DFT results

[transition-state theory on rev-vdW-DF2//r2SCAN+rVV10 (no better than guessing on published processes)] bare Mo(110) versus hydroxylated monoclinic ZrO2(-111), with 4.5 bridging OH per nm², initial uptake of bis(acetylacetonato)dioxomolybdenum with no inhibitor, precursor at 10 Pa (remark: this method missed its lab check on sticking probabilities; first steps on ideal surfaces, not a film's selectivity; this approach missed its lab check on selectivity; uptake on Mo(110) may be too high): decadic logarithm of the uptake rate ratio r(Mo(110))/r(ZrO2) at 150 °C = 0.0, decadic logarithm of the uptake rate ratio r(Mo(110))/r(ZrO2) at 250 °C = 0.1, decadic logarithm of the uptake rate ratio r(Mo(110))/r(ZrO2) at 350 °C = 0.6
[transition-state theory on rev-vdW-DF2//r2SCAN+rVV10] hydroxylated m-HfO2(-111) (2.3 terminal OH/nm², 2.3 bridging OH/nm²), reaction C4H9S* + H* → BuSH at a full inhibitor layer of butanethiol (bound by BuSH + OH* → C4H9S* + H2O; 3.8 per nm²), simulation cell cross-section 1.31 nm² (remark: r2SCAN+rVV10 missed its lab check on layers' densities and losses; the saddle may be that of another motion): forward Arrhenius activation energy at 250 °C = 0.74 eV, log10 k_fwd (k_fwd in s⁻¹) at 250 °C = 6.0, log10(k_−1/s⁻¹) for the reverse step at 250 °C = 10.6
[optB88-vdW//r2SCAN+rVV10] amorphous Al2O3 with 7.2 OH per nm², carrying the product of O-H* + RuCpEt(CO)2 → O-RuEt(CO)2* + CpH, reaction RuEt(CO)2* + H2 → RuH(CO)2* + C2H6, simulation cell cross-section 1.11 nm² (remark: not checked against measurements; one patch of a glass that a learned potential made; the precursor's own reaction is doubtful; the slab has a lower form): reaction energy to the adsorbed products, relative to the separated reactants = -0.46 eV, ΔEr for non-interacting reactants going to non-interacting products = -0.40 eV, energy required to desorb the gaseous product = 0.06 eV
[r2SCAN+rVV10] clean (111) facet of Cu, reaction Cu(dmap)2 → C10H23CuN2O2* + H* (by C-H scission; Cu(dmap)2 = bis(1-dimethylamino-2-propoxo)copper), simulation cell cross-section 1.48 nm²: net Bader charge of the reacting Cu atom at the TS = 0.06 e, net Bader charge of the reacting C atom at the TS = 0.79 e, net Bader charge of the reacting H atom at the TS = -0.23 e